DFT results

Ti8In2C3N3 [P-3m1], Al_{In} center, 12.5% Al-doped | GGA-PBEsol | density of states within about 0.4 eV of the Fermi level: 0.336 states/eV per atom